{"compound": "tetragonal WIrCoAl", "space_group": "P4mm, #99", "method": "DFT (PBE)", "density of states within about 0.2 eV of the Fermi level [states/eV per atom]": 0.425, "mean Fermi velocity [10⁵ m/s]": 4.421}
{"compound": "tetragonal ordered Y3Ga0.5Al0.5C", "space_group": "P4/mmm, #123", "method": "DFT (r2SCAN)", "remark": "doubtful", "density of states within about 0.2 eV of the Fermi level [states/eV per atom]": 0.137}
{"compound": "monoclinic ordered Zr0.5Ti0.5GeSi", "space_group": "C2, #5", "system": "(001)-plane biaxial strain: +3%, cell clamped out of plane", "method": "DFT (PBEsol)", "density of states within about 0.2 eV of the Fermi level [states/eV per atom]": 0.358, "energy relative to the unstrained cell [meV/atom]": 24.40, "mean in-plane stress, positive in tension [GPa]": 7.721}
{"compound": "Pt2CoNiSi4", "space_group": "Pm", "system": "at 12 GPa", "method": "DFT (r2SCAN)", "density of states within about 0.2 eV of the Fermi level [states/eV per atom]": 0.239}
{"compound": "cubic Ni3Pt", "space_group": "Pm-3m, #221", "system": "cell parameters taken from Ni3Fe", "method": "DFT (PBE)", "density of states within about 0.2 eV of the Fermi level [states/eV per atom]": 1.567, "spin polarisation near the Fermi level [%]": -49.54, "largest spin moment on one atom [μB]": 0.538}
{"compound": "Ge2Zn2SeTe3", "space_group": "P4/mmm", "method": "PW91", "remark": "doubtful", "density of states within about 0.2 eV of the Fermi level [states/eV per atom]": 0.226}
{"compound": "TaWSe4", "system": "atomically thin sheet, uniaxial Δa/a_0 = +1.2%, with a the shortest lattice vector", "method": "DFT (r2SCAN)", "density of states within about 0.2 eV of the Fermi level [states/eV per atom]": 0.456}
{"compound": "HfSi", "space_group": "Cmmm", "system": "on the lattice of TiSi", "method": "DFT (PBEsol)", "density of states within about 0.2 eV of the Fermi level [states/eV per atom]": 0.312, "mean Fermi velocity [10⁵ m/s]": 7.159, "shear modulus (Hill average) [GPa]": 104.4, "Young's modulus (Hill average) [GPa]": 276.9, "Poisson's ratio (Hill average)": 0.326, "longitudinal speed of sound in a polycrystal [km/s]": 5.764}
{"compound": "rhombohedral VNbSiN", "space_group": "R3m, #160", "system": "at p = 1.5 GPa", "method": "DFT (PBEsol)", "density of states within about 0.2 eV of the Fermi level [states/eV per atom]": 0.903, "mean Fermi velocity [10⁵ m/s]": 3.100}
{"compound": "trigonal PdInSn2", "space_group": "P-3m1, #164", "system": "(10-10) plane strained biaxially by +1.2%", "method": "revPBE", "density of states within about 0.2 eV of the Fermi level [states/eV per atom]": 0.399, "mean Fermi velocity [10⁵ m/s]": 7.557}
{"compound": "cubic Co3Au", "space_group": "Pm-3m, #221", "system": "+4.5% strain along the [111] axis, no transverse cell relaxation", "method": "DFT (PBE)", "density of states within about 0.2 eV of the Fermi level [states/eV per atom]": 1.049, "mean Fermi velocity [10⁵ m/s]": 3.230, "spin polarisation near the Fermi level [%]": -73.63, "largest spin moment on one atom [μB]": 1.797}
{"compound": "cubic NiAg3", "space_group": "Pm-3m, #221", "system": "cell parameters taken from PtAg3", "method": "DFT (PBE)", "remark": "doubtful", "density of states within about 0.2 eV of the Fermi level [states/eV per atom]": 0.528, "mean Fermi velocity [10⁵ m/s]": 4.667}
{"compound": "LiCaCu4", "space_group": "Cmmm", "method": "DFT (PBEsol)", "density of states within about 0.2 eV of the Fermi level [states/eV per atom]": 0.399}
{"compound": "tetragonal Sr2RuNbO6", "space_group": "P4/mmm, #123", "system": "uniaxial strain ∥ [110]: -2%", "method": "DFT (PBE)", "density of states within about 0.2 eV of the Fermi level [states/eV per atom]": 0.243, "largest spin moment on one atom [μB]": 0.872, "energy relative to the unstrained cell [meV/atom]": 3.436, "uniaxial stress, positive in tension [GPa]": -4.064}
{"compound": "orthorhombic CoPd2Ni3", "space_group": "Amm2, #38", "method": "vdW-DF-cx", "density of states within about 0.2 eV of the Fermi level [states/eV per atom]": 1.400, "spin polarisation near the Fermi level [%]": -76.59, "largest spin moment on one atom [μB]": 1.860}
{"compound": "cubic MgCNi3", "space_group": "Pm-3m, #221", "system": "(001) plane strained biaxially by -2.4%", "method": "DFT (LDA)", "density of states within about 0.2 eV of the Fermi level [states/eV per atom]": 0.799, "energy relative to the unstrained cell [meV/atom]": 17.61, "mean in-plane stress, positive in tension [GPa]": -11.76}